Calculated properties

Compound, Symmetry, System, Method, Remark, Computed E_gap [eV], experiment
NaAuC2, P-6m2, -, WC+SOC, -, 1.7, -
Ti5C3Si2, C2/m, -, vdW-DF-cx, -, 0.0, -
CrMnCoSi, F-43m, "(110) surface plane, t_film = 7.9 Å", BEEF-vdW, doubtful, 0.0, -
Sn5SSe4, I4/mmm, "(001) surface, 14.8 Å film", HISS, -, 0.4, -
AlBAs2, R3m, -, LDA, -, 0.6, -
BaPbMgF6, Cmcm, -, PBEsol, -, 5.0, -
Mg5HfAu6, C2/m, -, HISS, -, 0.0, -
Fe3Pt2Ni5, P4/mmm, "(110) surface plane, t_film = 7.3 Å", PBEsol, -, 0.0, -
Sr4Cu2Al3, C2/m, "(010) surface, 8.0 Å film", r²SCAN, -, 0.0, -
SrAgVTe3, P21/m, "(001) surface plane, t_film = 9.4 Å", HSE06, doubtful, 0.6, -
TaNb7N8, P-6m2, -, HSE12s, -, 0.0, -
Ti5In2Bi, I4/mmm, "(100) surface plane, t_film = 6.3 Å", HSE06, -, 0.0, -
Ti3Rh4In, C2/m, -, HISS, -, 0.0, -
CrMnAl2, -, "(110)-oriented slab, t ≈ 10 Å, outermost Al atoms replaced with Ga", WC, doubtful, 0.0, -
ScZrIn, I4mm, "(100) surface, 4.9 Å film", LDA, -, 0.0, -
Hf2Zr7, P-62m, "(10-10) surface plane, t_film = 22.4 Å", HSE06, -, 0.0, -
HfSnS3Se, Pm, -, r2SCAN+D3(BJ), -, 0.2, -
Ti6Bi2P, -, "(10-10)-oriented slab, ~12 Å thick, indexed on the ordered crystal's axes, outermost Ti replaced by Zr", PBEsol, -, 0.0, -
PtPd5GeSi2, Amm2, "(010) surface plane, t_film = 5.6 Å", PBEsol, -, 0.0, -
CdZn2O3, Cc, -, r2SCAN+D4, -, 0.6, -
FeCo2Pt5Ni2, P2/m, -, HSE06, -, 0.0, -
MgYAlGe2, P3m1, "(11-20) surface, 8.5 Å film", HISS, -, 0.6, -
Mn3Co3Si2, R3m, "(11-20) surface plane, t_film = 3.9 Å", HSE03, -, 0.0, -
CdMg4ZnO6, Cm, -, HSE06@PBE, -, 3.4, -
BaNi2Si, P63/mmc, -, HSE12, -, 0.0, -
Al2Te3, I41md, -, r2SCAN+D4, -, 2.1, Al2Te3 (phase not stated): band gap = 2.5 eV
PtAu4Ag, Cmc21, "(010) surface plane, t_film = 7.4 Å", HSE06, -, 0.0, -
MoRh4Pt4, I4/mmm, "(100) surface plane, t_film = 8.2 Å", MS-B86bl, -, 0.0, -
Zn2VO4, C2/m, "(100) surface, 5.1 Å film", r²SCAN, -, 1.0, -
Cs4Sn2Br3ClI4, C2/m, -, HSE06, -, 1.8, -
Mg4Pt2Ga3, C2/m, "(110) surface, 8.1 Å film", r2SCAN+D3(BJ)-ATM, -, 0.0, -
Cd2ZnSeTe2, Cm, "(010) surface plane, t_film = 8.8 Å", HSE03, -, 2.2, -